Computed values

Within r2SCAN+U, PtHgCuO<sub>4</sub> (Imma, orthorhombic) is found to have an electrons per atom (filled shells, O 2p) of 5.0 and a band centre from the valence band top (filled shells, O 2p) of -3.90 eV.
RhNbTe<sub>2</sub> (P2<sub>1</sub>/c, monoclinic) was studied in r2SCAN+rVV10, where its electrons per atom (filled shells, Rh 4d) equals 8.3, its band centre from the Fermi level (filled shells, Rh 4d) equals -2.96 eV, its electrons per atom (filled shells, Nb 4d) equals 4.2, its band centre from the Fermi level (filled shells, Nb 4d) equals -2.62 eV, its electrons per atom (filled shells, Te 5s) equals 1.8 and its band centre from the Fermi level (filled shells, Te 5s) equals -11.60 eV.
PaGaRbBr<sub>6</sub> (P-31c, trigonal) was studied in r2SCAN+rVV10, where its electrons per atom (filled shells, Pa 5f) equals 1.8, its band centre from the valence band top (filled shells, Pa 5f) equals -1.26 eV, its electrons per atom (filled shells, Br 4p) equals 5.3 and its band centre from the valence band top (filled shells, Br 4p) equals -3.42 eV.
Na<sub>8</sub>P<sub>2</sub>S (C2/m, monoclinic) was studied in DFT-r2SCAN, where its electrons per atom (filled shells, P 3p) equals 4.8, its band centre from the valence band top (filled shells, P 3p) equals -0.81 eV, its electrons per atom (filled shells, S 3p) equals 5.4 and its band centre from the valence band top (filled shells, S 3p) equals -2.54 eV.